Within a mean-field microkinetic model on rev-vdW-DF2 (worse than guessing on published processes), thermal ALD of TaN on N-terminated ε-TaN(10-11) from TaCl5, then (CH3)2NNH2 (doses: 10 Pa for 2 s then 100 Pa for 10 s, with 5 s purges) (remark: this model missed its lab check; the model lacks some of a nitride's states, so a lack of growth may be false; saturation is unsure, as dense layers rebuild the surface; no growth of TaN, with solid C favoured; that may be false, as this functional puts deposition too far uphill) is found to have a net growth per cycle (GPC) of N at 100 °C of 0.00 atoms/nm², a net growth per cycle (GPC) of Ta at 100 °C of 0.00 atoms/nm², a net growth per cycle (GPC) of N at 200 °C of 0.00 atoms/nm², a net growth per cycle (GPC) of Ta at 200 °C of 0.00 atoms/nm², a net growth per cycle (GPC) of N at 400 °C of 0.00 atoms/nm² and a net growth per cycle (GPC) of Ta at 400 °C of 0.00 atoms/nm².